| Compound | Symmetry | System | Functional | Remark | d_min(F–F) [Å] | Smallest separation between any fluorine atom and its nearest nickel neighbour [Å] | Smallest separation between any fluorine atom and its nearest aluminum neighbour [Å] | d_min(Ni–Ni) [Å] | Smallest separation between any nickel atom and its nearest aluminum neighbour [Å] | d_min(Al–Al) [Å] |
|---|---|---|---|---|---|---|---|---|---|---|
| Al3Ni2 | P-3m1 | random substitution of nickel by fluorine, concentration 15% on the nickel sublattice, 6.0 per 100 sites overall | GGA-PBEsol | many defects may have changed form on relaxing | 2.38 | 2.97 | 1.77 | 2.60 | 2.27 | 2.53 |